Simulation summary

reaction CH3* → CH2* + H* on Al-terminated θ-CuAl2(001) precovered with 8.2 CH3 per nm², periodic surface cell of 1.46 square nanometres by rev-vdW-DF2 (remark: not checked against measurements; the surface itself rearranges; the layer rearranges into a higher form than its reference, and a lower one may exist) -> reaction energy with each species adsorbed separately 0.17 eV